First-principles data

Crystal & Symmetry & Case & Method & Remark & Result \\
\hline
Pt5InSi & P4/mmm & Sb atom occupying a Si lattice site, 1 in 4 & DFT-PBEsol & doubtful: it includes the strain energy of another functional's geometry & substitutional energy 2.33 eV \\
Mn2VPO7 & Cm & - & DFT-PBE & doubtful & calculated bandgap energy 0.67 eV \\